Simulation summary

Formula	System	Method	Intrinsic atomic orbital charge on Mo [e]	Intrinsic atomic orbital charge on the 1-hydroxyethane-1,1-diphosphonate ligand [e]	Mean intrinsic atomic orbital charge per water ligand [e]	Intrinsic atomic orbital charge on the most positive H [e]	Spin population on Mo
[Mo(C2H6O7P2)(H2O)4]⁺ in aqueous solution	octahedral, quartet, ligand bound by 2 phosphoryl O, protonated at alcohol O and phosphoryl O ×2; ligand, in any protonation state: 1-hydroxyethane-1,1-diphosphonate	ωB97M-V/SMD//B3LYP-D4 with no outer waters	1.51	-1.19	0.17	0.448	2.85